Calculated properties

Within r2SCAN-L, Pd incorporated on the Ta sublattice in rock-salt TaC (on 1 of 16 sublattice sites) is found to have a DOS near EF (about ±0.4 eV) of 0.378 states/eV per atom. Within HSE06, Cd incorporated on the In sublattice in cubic Ta₃In in Pm3̄n, cubic (on 1 of 8 sublattice sites) is found to have an energy of substitution of 0.8 eV. Within HSE06, a neutral Ta vacancy defect in monoclinic TaIrO₄ in C2/m, monoclinic (supercell of 48 atoms) is found to have a calculated maximum gap around the Fermi energy of 0.707 eV, a calculated HOMO-LUMO energy gap ΔEHL of 0.707 eV, a net magnetic moment of the simulation cell (spin only) of 3 μB and a highest spin magnetic moment among all atomic sites of 0.940 μB. hexagonal La₃NiAlS₇ in P6₃, hexagonal was studied in vdW-DF2 (remark: not the ground state), where its highest spin magnetic moment among all atomic sites equals 1.211 μB. Within HISS, Ta incorporated on the Zr sublattice (13-fold site) in tetragonal ScZr₂Fe in P4mm, tetragonal (on 1 of 16 sublattice sites) is found to have a DOS near EF (about ±0.4 eV) of 0.471 states/eV per atom. Within PBEsol, Mg substituting for Li in LiTbCu2P2 in C2/m (1 in 4) is found to have a DOS near EF (about ±0.4 eV) of 1.049 states/eV per atom, a spin polarization P close to the Fermi level of -88.92 %, a net magnetic moment of the simulation cell (spin only) of 23.32 μB and a highest spin magnetic moment among all atomic sites of 5.796 μB. monoclinic Ba₂ZnO₂Cl₂ in C2/m, monoclinic was studied in GW (G0W0 from r2SCAN), where its calculated maximum gap around the Fermi energy equals 5.881 eV and its calculated HOMO-LUMO energy gap ΔEHL equals 5.881 eV. Within rVV10, an isolated sheet of monoclinic Bi₃SbS₂Te₄ in Pm, monoclinic (thickness 1 layer) (remark: doubtful) is found to have an electron affinity of 4.7 eV.